Computed values

formula  symmetry  case  functional  remark  result
cubic Sc2O3  Ia-3  N on O's site, net spin 1 μB at charge 0 and 0 μB at charge -1  HSE06 + one-dimensional multiphonon theory  from an extrapolated curve; other routes probably dominate; such values missed their lab check badly, and real capture can be far faster  hole trapping cross-section at room temperature, direct multiphonon mechanism, trap charge -1 before capture 1.7e-16 cm²; hole trapping cross-section at 150 K, direct multiphonon mechanism, trap charge -1 before capture 1.8e-16 cm²; hole trapping cross-section at 450 K, direct multiphonon mechanism, trap charge -1 before capture 2.5e-16 cm²; C<sub>p</sub> (300 K, direct multiphonon capture, defect charge q = -1 before capture) 7.4e-10 cm³/s; activation energy of the hole capture cross section near 300 K for charge state -1 0.02 eV
zircon (ZrSiO<sub>4</sub>)  -  V<sub>O</sub>, spin magnetic moments of 1 and 0 μB in charge states -1 and -2, respectively, metastable in charge state -1  r²SCAN + one-dimensional multiphonon theory with HSE06 coupling  the spin is unsure; a lower electronic state was found; the repulsion is overstated; such values missed their lab check badly, and real capture can be far faster  electron capture cross section by direct multiphonon emission at room temperature for the defect in charge state -1 1.8e-21 cm²
cubic Y2O3  Ia-3  Si on Y's site, on the Y site with 6 O neighbours at a mean 2.28 Å, net spin 0 μB at charge -1 and 1 μB at charge -2, in a metastable form at charge -2  HISS + one-dimensional multiphonon theory with HSE06 coupling  it has rearranged away from the named sites; from an extrapolated curve; such values missed their lab check badly, and real capture can be far faster  electron capture cross section by direct multiphonon emission at room temperature for the defect in charge state -1 5.4e-20 cm²
ordered Hf<sub>0.5</sub>Zr<sub>0.5</sub>O<sub>2</sub>  Pc, monoclinic  Al<sub>Zr</sub>, total magnetic moment 1 μB for q = 0 and 0 μB for q = -1  r²SCAN + one-dimensional multiphonon theory with HSE06 coupling  the same atoms are lower as another defect; the host also self-traps holes; from an extrapolated curve; such values missed their lab check badly, and real capture can be far faster  hole trapping cross-section at room temperature, direct multiphonon mechanism, trap charge -1 before capture 3.3e-15 cm²
hexagonal gallium(III) nitride  -  In<sub>Ga</sub>-N<sub>i</sub> complex, spin magnetic moments of 2 and 1 μB in charge states +1 and 0, respectively, metastable in charge state 0  r²SCAN + one-dimensional multiphonon theory with HSE06 coupling  the pair isn't bound at some charges; from an extrapolated curve; such values missed their lab check badly, and real capture can be far faster  hole trapping cross-section at room temperature, direct multiphonon mechanism, trap charge 0 before capture 1.3e-17 cm²
bixbyite In2O3  Ia-3  Ga on In's site next to a vacancy of In, on the In site with 6 O neighbours at a mean 2.19 Å and the In site with 6 O neighbours at a mean 2.19 Å, net spin 2 μB at charge +1 and 1 μB at charge 0  HISS + one-dimensional multiphonon theory with HSE06 coupling  the same atoms are lower as another defect; the host also self-traps holes; from an extrapolated curve; such values missed their lab check badly, and real capture can be far faster  hole trapping cross-section at room temperature, direct multiphonon mechanism, trap charge 0 before capture 2.8e-15 cm²
baddeleyite-type hafnium dioxide  -  Sr<sub>Hf</sub>-Li<sub>i</sub> complex, spin magnetic moments of 1 and 0 μB in charge states 0 and -1, respectively, metastable in charge state -1  HISS + one-dimensional multiphonon theory with HSE06 coupling  one charge is never the lowest (negative U); the host also self-traps holes; near or past the s-wave limit, so it only shows fast capture; such values missed their lab check badly, and real capture can be far faster  hole trapping cross-section at room temperature, direct multiphonon mechanism, trap charge -1 before capture 6.6e-14 cm²
indium gallium zinc oxide  P2/m, monoclinic  Zn<sub>Ga</sub>-V<sub>Ga</sub> complex, ordered-cation model, N↑ − N↓ equivalent to 1 μB at q = -1 and 0 μB at q = -2  HSE06 + one-dimensional multiphonon theory  one charge is never the lowest (negative U); the spin is unsure; the pair isn't bound at some charges; one vibration describes it poorly; such values missed their lab check badly, and real capture can be far faster  electron capture cross section by direct multiphonon emission at room temperature for the defect in charge state -1 2.7e-19 cm²; electron capture cross section by direct multiphonon emission at 150 K for the defect in charge state -1 5.5e-21 cm²; electron capture cross section by direct multiphonon emission at 450 K for the defect in charge state -1 1.3e-18 cm²; direct multiphonon rate coefficient for electron capture at room temperature into the defect with initial charge q = -1 6.3e-12 cm³/s; E<sub>a</sub> of the electron capture cross section around 300 K, defect initially in charge state -1 0.12 eV